Computed values

Q: What does PBEsol on HSE06 geometries give for Rh on Al's site in alpha-Al2O3 (space group R-3c) (charge +2, spin 1, about C1 symmetry, nucleus: O with 3 Al at 1.89 to 2.06 Å and 1 Rh at 1.90 Å, 1.9 Å from the atom with the most spin)?
A: The isotropic ¹⁷O hyperfine constant A_iso is -4.17 MHz, the anisotropic part b of the ¹⁷O hyperfine interaction (A∥ = a_iso + 2b) is -13.4 MHz, the quadrupolar coupling constant χ of oxygen-17 is -4.27 MHz and the atomic spin population (Voronoi partitioning) is 0.164 electrons.

Task: estimate the DD-PBE0 on HSE06 geometries result for a H–Ti defect pair (H_i–Ti_Hf) in ordered Hf0.5Zr0.5O2 (space group Pc, no. 7) (polar orthorhombic phase, Hf and Zr in alternate (001) planes, charge -2, spin 1/2, about C1 symmetry, nucleus: O with 1 Ti at 2.13 Å, 2 Zr at 2.14 to 2.25 Å and 1 Hf at 2.23 Å, 2.13 Å from the atom with the most spin).
Answer: isotropic ¹⁷O hyperfine constant A_iso 2.75 MHz, anisotropic part b of the ¹⁷O hyperfine interaction (A∥ = a_iso + 2b) -1.84 MHz, quadrupolar coupling constant χ of oxygen-17 -0.77 MHz and atomic spin population (Voronoi partitioning) 0.015 electrons

Task: estimate the HSE06 result for a vacancy–Hf defect pair (v_La–Hf_La) in hexagonal lanthanum oxide (charge -3, spin 1/2, about C1 symmetry, nucleus: O with 4 La at 2.32 to 2.45 Å, 4.65 Å from the atom with the most spin) (remark: not fully relaxed; probably depends on the cell's size).
Answer: isotropic ¹⁷O hyperfine constant A_iso -2.29 MHz, anisotropic part b of the ¹⁷O hyperfine interaction (A∥ = a_iso + 2b) -4.07 MHz, quadrupolar coupling constant χ of oxygen-17 1.01 MHz, quadrupole asymmetry parameter 0.74, atomic spin population (Voronoi partitioning) 0.078 electrons and l = 1 component of the spin population in the atom's PAW sphere 0.016 electrons

Q: What does r2SCAN on HSE06 geometries give for Ga incorporated on the Zr sublattice in monoclinic zirconia (charge +2, spin 3/2, about C1 symmetry, nucleus: O with 2 Zr at 2.05 to 2.11 Å and 1 O at 2.30 Å, 3.07 Å from the atom with the most spin) (remark: a lower, rearranged state exists; in a test radical the isotropic part was over 25% off the all-electron value)?
A: The isotropic ¹⁷O hyperfine constant A_iso is -26.6 MHz and the anisotropic part b of the ¹⁷O hyperfine interaction (A∥ = a_iso + 2b) is -30.8 MHz.

Q: What does HSE06 give for La on Hf's site next to N on O's site in monoclinic HfO2 (space group P21/c) (charge -1, spin 1/2, on the O site with 4 Hf at a mean 2.20 Å, about C1 symmetry, nucleus: O with 2 Hf at 1.97 to 2.05 Å and 1 La at 2.23 Å, 4.45 Å from the atom with the most spin) (remark: this charge is never the stable one)?
A: The isotropic ¹⁷O hyperfine constant A_iso is -8.28 MHz, the anisotropic part b of the ¹⁷O hyperfine interaction (A∥ = a_iso + 2b) is -2.95 MHz, the quadrupolar coupling constant χ of oxygen-17 is 1.52 MHz, the quadrupole asymmetry parameter is 0.42, the atomic spin population (Voronoi partitioning) is 0.017 electrons and the s-orbital spin population in the atom's PAW sphere is 0.001 electrons.

Q: What does HSE06 give for N on O's site next to a vacancy of Mg in MgO (space group Fm-3m) (charge -1, spin 1, about C2v symmetry, nucleus: O with 6 Mg at 2.10 to 2.11 Å, 5.93 Å from the atom with the most spin, mean of 2 alike)?
A: The isotropic ¹⁷O hyperfine constant A_iso is -0.19 MHz, the anisotropic part b of the ¹⁷O hyperfine interaction (A∥ = a_iso + 2b) is -0.20 MHz, the quadrupolar coupling constant χ of oxygen-17 is -0.15 MHz, the quadrupole asymmetry parameter is 0.46, the atomic spin population (Voronoi partitioning) is 0.002 electrons and the l = 1 component of the spin population in the atom's PAW sphere is 0.002 electrons.

Q: What does r2SCAN on HSE06 geometries give for F incorporated on the O sublattice in tetragonal zirconium silicate (space group I41/amd, no. 141) (charge 0, spin 1/2, about Cs symmetry, nucleus: O with 1 Si at 1.63 Å and 2 Zr at 2.20 to 2.26 Å, 2.26 Å from the atom with the most spin) (remark: this charge is never the stable one; in a test radical the isotropic part was over 25% off the all-electron value)?
A: The isotropic ¹⁷O hyperfine constant A_iso is 2.23 MHz and the anisotropic part b of the ¹⁷O hyperfine interaction (A∥ = a_iso + 2b) is -0.62 MHz.

Q: What does DD-PBE0 on HSE06 geometries give for a S–Al defect pair (S_O–Al_Si) in alpha-quartz silica (charge 0, spin 1/2, about C1 symmetry, nucleus: O with 2 Si at 1.61 to 1.62 Å, 3.36 Å from the atom with the most spin)?
A: The isotropic ¹⁷O hyperfine constant A_iso is -4.94 MHz, the anisotropic part b of the ¹⁷O hyperfine interaction (A∥ = a_iso + 2b) is -1.34 MHz, the quadrupolar coupling constant χ of oxygen-17 is -5.42 MHz and the atomic spin population (Voronoi partitioning) is 0.011 electrons.

Q: What does DD-PBE0 on HSE06 geometries give for Ag on Zn's site next to In on Zn's site in wurtzite ZnO (space group P63mc) (charge +1, spin 1/2, about C1 symmetry, nucleus: O with 3 Zn at 1.94 to 1.99 Å and 1 Ag at 2.06 Å, 2.06 Å from the atom with the most spin)?
A: The isotropic ¹⁷O hyperfine constant A_iso is -20.8 MHz, the anisotropic part b of the ¹⁷O hyperfine interaction (A∥ = a_iso + 2b) is -25.7 MHz, the quadrupolar coupling constant χ of oxygen-17 is -2.12 MHz and the atomic spin population (Voronoi partitioning) is 0.152 electrons.

Task: estimate the HSE06 result for a Sn–N defect pair (Sn_Ga–N_O) in β-gallium oxide (charge +1, spin 1/2, on the Ga site with 6 O at a mean 2.00 Å and the O site with 3 Ga at a mean 1.87 Å, about Cs symmetry, nucleus: O with 3 Ga at 1.84 to 1.97 Å, 2.91 Å from the atom with the most spin).
Answer: isotropic ¹⁷O hyperfine constant A_iso -6.55 MHz, anisotropic part b of the ¹⁷O hyperfine interaction (A∥ = a_iso + 2b) -5.31 MHz, quadrupolar coupling constant χ of oxygen-17 5.97 MHz, quadrupole asymmetry parameter 0.03, atomic spin population (Voronoi partitioning) 0.029 electrons and s-orbital spin population in the atom's PAW sphere 0.001 electrons

Q: What does PBEsol on HSE06 geometries give for Co incorporated on the Hf sublattice in hafnon (hafnium silicate) (charge 0, spin 5/2, about Cs symmetry, nucleus: O with 1 Si at 1.64 Å, 1 Co at 2.12 Å and 1 Hf at 2.22 Å, 2.12 Å from the atom with the most spin)?
A: The isotropic ¹⁷O hyperfine constant A_iso is -14.0 MHz, the anisotropic part b of the ¹⁷O hyperfine interaction (A∥ = a_iso + 2b) is -2.34 MHz, the quadrupolar coupling constant χ of oxygen-17 is 3.08 MHz and the atomic spin population (Voronoi partitioning) is 0.128 electrons.

Task: estimate the HSE06 result for Sc incorporated on the Ge sublattice in tetragonal germanium dioxide (charge 0, spin 1/2, about Cs symmetry, nucleus: O with 2 Ge at 1.82 to 1.84 Å and 1 Sc at 2.02 Å, 2.86 Å from the atom with the most spin, mean of 2 alike).
Answer: isotropic ¹⁷O hyperfine constant A_iso -3.06 MHz, anisotropic part b of the ¹⁷O hyperfine interaction (A∥ = a_iso + 2b) -3.43 MHz, atomic spin population (Voronoi partitioning) 0.017 electrons, s-orbital spin population in the atom's PAW sphere 0.001 electrons and l = 1 component of the spin population in the atom's PAW sphere 0.016 electrons

Q: What does DD-PBE0 on HSE06 geometries give for N incorporated on the O sublattice in cubic indium oxide (charge +2, spin 1/2, about C1 symmetry, nucleus: O with 4 In at 2.16 to 2.23 Å, 2.71 Å from the atom with the most spin)?
A: The isotropic ¹⁷O hyperfine constant A_iso is -15.2 MHz, the anisotropic part b of the ¹⁷O hyperfine interaction (A∥ = a_iso + 2b) is -7.84 MHz, the quadrupolar coupling constant χ of oxygen-17 is 1.51 MHz and the atomic spin population (Voronoi partitioning) is 0.044 electrons.

Q: What does HSE06 give for a vacancy–Si defect pair (v_O–Si_Y) in cubic yttrium oxide (charge 0, spin 1/2, on the Y site with 6 O at a mean 2.28 Å, about C1 symmetry, nucleus: O with 1 Si at 1.69 Å and 3 Y at 2.42 to 2.47 Å, 1.69 Å from the atom with the most spin) (remark: this charge is never the stable one)?
A: The isotropic ¹⁷O hyperfine constant A_iso is -4.97 MHz, the anisotropic part b of the ¹⁷O hyperfine interaction (A∥ = a_iso + 2b) is -7.28 MHz, the quadrupolar coupling constant χ of oxygen-17 is -2.66 MHz, the quadrupole asymmetry parameter is 0.28, the atomic spin population (Voronoi partitioning) is 0.048 electrons and the s-orbital spin population in the atom's PAW sphere is 0.001 electrons.